Task: estimate the PBEsol ΔSCF on r2SCAN+rVV10 geometries result for a C atom (bonded to 3 H and N; C-N 1.49 Å) of intact adsorbed Ta(NMe2)5 on monoclinic HfO$_{2}$(-111) fluorinated to 18.3 F atoms/nm² (coverage 0.76 per nm²) (remark: its lab check passed, but had no case like this; the surface is metastable, as it has a lower form; a bond of the surface opens).
Answer: core-level C 1s binding energy (from the vacuum level of the adsorbate-free surface, calibrated to one measured line) 291.99 eV

Q: What does r2SCAN ΔSCF on r2SCAN+rVV10 geometries give for a C atom (in C4H10AlO; bonded to 2 H, O and C) of the adsorbed product of the step O-AlEt2* + H2O2 → O-AlEt(OEt)* + H2O (earlier: AlEt3 monomer binds at O-H and loses Et as C2H6) on hydroxyl-terminated α-Al$_{2}$O$_{3}$(0001) at a bridging OH coverage of 15.3 nm⁻² (coverage 0.73 per nm²) (remark: its lab check passed, but had no case like this; the product may have lower forms)?
A: The core-level C 1s binding energy (from the vacuum level of the adsorbate-free surface, calibrated to one measured line) is 290.50 eV.

Task: estimate the HSE06 ΔSCF on r2SCAN+rVV10 geometries result for a C atom (in C6O5W; bonded to O and W, and to N of the surface) of reacted W(CO)6 (split into C6O5W (on Ga and N) and O (on Ga)) on GaN(10-10) (clean surface) (coverage 1.01 per nm²) (remark: its lab check passed, but had no case like this; other products may be lower; less sure, as electrons probably drifted into a level that the hole pulls down).
Answer: core-level C 1s binding energy (from the vacuum level of the adsorbate-free surface, calibrated to one measured line) 291.84 eV

Task: estimate the HSE06 ΔSCF on r2SCAN+rVV10 geometries result for a surface C atom (bonded to 3 Si, and to P of the adsorbate; level with the adsorbate-free surface's top heavy atom) beside reacted PH3 (split into PH2 (on C) and H (on Si)) on clean hexagonal 4H-SiC(11-20) (coverage 0.93 per nm²) (remark: its lab check passed, but had no case like this; other products may be lower).
Answer: core-level C 1s binding energy (from the vacuum level of the adsorbate-free surface, calibrated to one measured line) 289.24 eV and core-level C 1s binding-energy shift (relative to the substrate's own line) 1.34 eV

Q: What does r2SCAN ΔSCF on r2SCAN+rVV10 geometries give for a C atom (in C2H5; bonded to 3 H and C) of the adsorbed product of the step ZnEt2 → ZnEt* + Et* on InP(110) (clean surface) (coverage 0.68 per nm²) (remark: its lab check passed, but had no case like this; the product may have lower forms)?
A: The core-level C 1s binding energy (from the vacuum level of the adsorbate-free surface, calibrated to one measured line) is 289.23 eV.

Task: estimate the HSE06 ΔSCF on r2SCAN+rVV10 geometries result for a C atom (bonded to 3 H and N; 2.3 Å above the adsorbate-free surface's top heavy atom) of intact adsorbed HfCp(NMe2)3 on β-Ga$_{2}$O$_{3}$ (010) surface without adsorbates (coverage 0.73 per nm²) (remark: its lab check passed, but had no case like this; the surface is metastable, as it has a lower form; partly dissociated, with a bond stretched by over 18%; a bond of the surface opens).
Answer: core-level C 1s binding energy (from the vacuum level of the adsorbate-free surface, calibrated to one measured line) 290.52 eV

Q: What does r2SCAN ΔSCF on r2SCAN+rVV10 geometries give for a C atom (in C3H9Si; bonded to 3 H and Si; one of 3 alike) of reacted SiMe3(OMe) (split into C3H9Si (on N) and CH3O (on Ta)) on uncovered, distorted (100) face of TaN in its cubic phase (coverage 0.65 per nm²) (remark: its lab check passed, but had no case like this; the thin slab distorts; the surface is metastable, as it has a lower form; the slab is probably too thin, so it may be 0.4 eV off; other products may be lower)?
A: The core-level C 1s binding energy (from the Fermi level, calibrated to one measured line) is 285.13 eV.

Q: What does HSE06 ΔSCF on r2SCAN+rVV10 geometries give for a C atom (in a molecule with no bond to the surface; bonded to 2 H, O and C) of intact adsorbed BuOH on β-Si$_{3}$N$_{4}$(0001) termination carrying 6.0 NH$_{2}$ + 6.0 NH per nm² (coverage 0.67 per nm²) (remark: its lab check passed, but had no case like this)?
A: The core-level C 1s binding energy (from the vacuum level of the adsorbate-free surface, calibrated to one measured line) is 290.52 eV.

Task: estimate the RPBE ΔSCF on r2SCAN+rVV10 geometries result for a C atom (bonded to O and 2 C, and to Co of the surface) of intact adsorbed acetone on bare Co(0001) (coverage 1.19 per nm²).
Answer: core-level C 1s binding energy (from the Fermi level, calibrated to one measured line) 285.05 eV

Task: estimate the r2SCAN ΔSCF on r2SCAN+rVV10 geometries result for a C atom (in C6H5CoO; bonded to H, 2 C and Co; one of 5 alike) of the adsorbed product of the step CoCp(CO)2 → Co(C5H5)(CO)* + CO* on adsorbate-free Cu(100) (coverage 0.99 per nm²) (remark: its lab check passed, but had no case like this; the product may have lower forms).
Answer: core-level C 1s binding energy (from the Fermi level, calibrated to one measured line) 284.64 eV

Task: estimate the PBEsol ΔSCF on r2SCAN+rVV10 geometries result for a C atom (bonded to O and 2 C) of intact adsorbed acetone on bare anatase TiO2(101) (coverage 0.86 per nm²) (remark: less sure, as electrons probably drifted into a level that the hole pulls down).
Answer: core-level C 1s binding energy (from the vacuum level of the adsorbate-free surface, calibrated to one measured line) 293.64 eV

Task: estimate the HSE06 ΔSCF on r2SCAN+rVV10 geometries result for a C atom (in C3H8AlO2; bonded to 3 H and C; one of 2 alike) of the adsorbed product of the step O-AlMe(OiPr)* + H2O → O-Al(OH)(OiPr)* + CH4 (earlier: AlMe2(OiPr) monomer binds at O-H and loses Me as CH4) on amorphous Ta$_{2}$O$_{5}$ surface with OH at an areal density of 4.7 nm⁻² (coverage 0.79 per nm²) (remark: its lab check passed, but had no case like this; one small patch, and a learned potential made the glass; the surface is metastable, as it has a lower form; the product may have lower forms).
Answer: core-level C 1s binding energy (from the vacuum level of the adsorbate-free surface, calibrated to one measured line) 289.20 eV

Q: What does HSE06 ΔSCF on r2SCAN+rVV10 geometries give for a C atom (in a molecule with no bond to the surface; bonded to 3 H and N; one of 4 alike) of intact adsorbed Zr(NEtMe)4 on trimethylsilylated α-cristobalite SiO$_{2}$(101) (2.4 OSiMe3/nm², 2.4 OH/nm²) (coverage 0.61 per nm²) (remark: its lab check passed, but had no case like this; one of several forms of this termination)?
A: The core-level C 1s binding energy (from the vacuum level of the adsorbate-free surface, calibrated to one measured line) is 290.02 eV.

Q: What does r2SCAN ΔSCF on r2SCAN+rVV10 geometries give for a C atom (bonded to H, 2 C and Hf, and to Mo of the surface) of intact adsorbed HfCp(NMe2)3 on adsorbate-free Mo(110) (coverage 0.89 per nm²) (remark: its lab check passed, but had no case like this; partly dissociated, with a bond stretched by over 18%)?
A: The core-level C 1s binding energy (from the Fermi level, calibrated to one measured line) is 284.03 eV.

Q: What does r2SCAN ΔSCF on r2SCAN+rVV10 geometries give for a C atom (in CO; bonded to O, and to Ti of the surface) of the adsorbed product of the step CCTBA → CO* + C11H10Co2O5* (CCTBA dissociates at its Co-C bond) on TiN(100) (clean surface) (coverage 0.86 per nm²) (remark: its lab check passed, but had no case like this; the product may have lower forms)?
A: The core-level C 1s binding energy (from the Fermi level, calibrated to one measured line) is 285.92 eV.

Q: What does HSE06 ΔSCF on r2SCAN+rVV10 geometries give for a C atom (in C4H10Ga; bonded to 3 H and C; one of 2 alike) of reacted GaEt3 (split into C4H10Ga (on O) and C2H5 (on Zn)) on hydroxylated wz-ZnO(0001) (5.6 μ-OH nm⁻²) (coverage 0.92 per nm²) (remark: its lab check passed, but had no case like this; the slab has an unscreened polarization field; the slab's own field lowers the top's lines by roughly 0.2 eV against the substrate's; other products may be lower)?
A: The core-level C 1s binding energy (from the vacuum level of the adsorbate-free surface, calibrated to one measured line) is 287.89 eV.

Task: estimate the PBEsol ΔSCF on r2SCAN+rVV10 geometries result for a C atom (in C4H10AlO; bonded to 3 H and C; one of 2 alike) of the adsorbed product of the step Si-H* + AlMe2(OiPr) → Si-AlMe(OiPr)* + CH4 on H-terminated Si$_{0.5}$Ge$_{0.5}$(100)-(2×1) (one H per dimer atom) (coverage 0.82 per nm²) (remark: its lab check passed, but had no case like this; one random arrangement of the alloy; the product may have lower forms).
Answer: core-level C 1s binding energy (from the vacuum level of the adsorbate-free surface, calibrated to one measured line) 289.28 eV

Q: What does r2SCAN ΔSCF on r2SCAN+rVV10 geometries give for a C atom (bonded to 2 H, C and Si) of intact adsorbed Si(nPr)(OMe)3 on hydroxylated m-ZrO$_{2}$(-111) at a bridging OH coverage of 4.5 nm⁻² (coverage 0.75 per nm²) (remark: its lab check passed, but had no case like this; a bond of the surface opens)?
A: The core-level C 1s binding energy (from the vacuum level of the adsorbate-free surface, calibrated to one measured line) is 289.18 eV.

Q: What does PBEsol ΔSCF on r2SCAN+rVV10 geometries give for a C atom (bonded to O and 2 C) of intact adsorbed hexafluoroacetylacetone (enol) on hydroxylated hexagonal La$_{2}$O$_{3}$(0001) (10.0 OH/nm²) (coverage 0.83 per nm²) (remark: its lab check passed, but had no case like this; one of several forms of this termination; the surface is metastable, as it has a lower form; a bond of the surface opens; a little less sure, as it converged slowly)?
A: The core-level C 1s binding energy (from the vacuum level of the adsorbate-free surface, calibrated to one measured line) is 290.28 eV.

Task: estimate the r2SCAN ΔSCF on r2SCAN+rVV10 geometries result for a C atom (in CH3O; bonded to 3 H and O) of the adsorbed product of the step OH* + MeOH → OMe* + H2O on hydroxylated cubic bixbyite In$_{2}$O$_{3}$(111) (3.4 bridging OH/nm²) (coverage 0.56 per nm²) (remark: the product may have lower forms).
Answer: core-level C 1s binding energy (from the vacuum level of the adsorbate-free surface, calibrated to one measured line) 290.44 eV

Q: What does r2SCAN ΔSCF on r2SCAN+rVV10 geometries give for a C atom (bonded to 2 H, O and C; one of 4 alike) of intact adsorbed Si(OEt)4 on MgO(100) (clean surface) (coverage 0.71 per nm²) (remark: its lab check passed, but had no case like this)?
A: The core-level C 1s binding energy (from the vacuum level of the adsorbate-free surface, calibrated to one measured line) is 290.98 eV.

Task: estimate the r2SCAN ΔSCF on r2SCAN+rVV10 geometries result for a C atom (in C5H5Co; bonded to H, 2 C and Co; one of 5 alike) of the adsorbed product of the step CoCp2 → Co(C5H5)* + C5H5* on adsorbate-free W(110) (coverage 0.88 per nm²) (remark: its lab check passed, but had no case like this; the product may have lower forms).
Answer: core-level C 1s binding energy (from the Fermi level, calibrated to one measured line) 284.47 eV

Q: What does HSE06 ΔSCF on r2SCAN+rVV10 geometries give for a C atom (in C2H6Al; bonded to 3 H and Al; one of 2 alike) of reacted AlMe3 (split into C2H6Al (on Si) and CH3 (on Si)) on bare Si(111), with adatoms and rest atoms (2×2) (coverage 0.65 per nm²) (remark: its lab check passed, but had no case like this; the real surface's full reconstruction is left out; other products may be lower)?
A: The core-level C 1s binding energy (from the vacuum level of the adsorbate-free surface, calibrated to one measured line) is 287.52 eV.

Task: estimate the r2SCAN ΔSCF on r2SCAN+rVV10 geometries result for a C atom (in CH3; bonded to 3 H, and to 2 Rh of the surface) of the adsorbed product of the step OMe* → O* + CH3* (earlier: OMe is adsorbed alone) on adsorbate-free Rh(111) (coverage 1.01 per nm²) (remark: the product may have lower forms).
Answer: core-level C 1s binding energy (from the Fermi level, calibrated to one measured line) 283.45 eV

Q: What does r2SCAN ΔSCF on r2SCAN+rVV10 geometries give for a C atom (in C2H6Ga; bonded to 3 H and Ga; one of 2 alike) of the adsorbed product of the step GaMe3 → GaMe2* + Me* on adsorbate-free Al(111) (coverage 0.91 per nm²) (remark: its lab check passed, but had no case like this; the product may have lower forms)?
A: The core-level C 1s binding energy (from the Fermi level, calibrated to one measured line) is 283.43 eV.

Q: What does PBEsol ΔSCF on r2SCAN+rVV10 geometries give for a C atom (bonded to 3 F and C; C-F 1.34 to 1.35 Å, C-C 1.53 Å) of intact adsorbed hexafluoroacetylacetone (enol) on GaAs(110) (clean surface) (coverage 0.74 per nm²) (remark: its lab check passed, but had no case like this)?
A: The core-level C 1s binding energy (from the vacuum level of the adsorbate-free surface, calibrated to one measured line) is 296.37 eV.

Task: estimate the r2SCAN ΔSCF on r2SCAN+rVV10 geometries result for a C atom (in C3H9Si; bonded to 3 H and Si, and to Y of the surface) of reacted SiMe3Cl (split into C3H9Si (on O and Y) and Cl (on Y)) on Y$_{2}$O$_{3}$(111) (bixbyite, clean surface) (coverage 0.52 per nm²) (remark: its lab check passed, but had no case like this; other products may be lower).
Answer: core-level C 1s binding energy (from the vacuum level of the adsorbate-free surface, calibrated to one measured line) 289.62 eV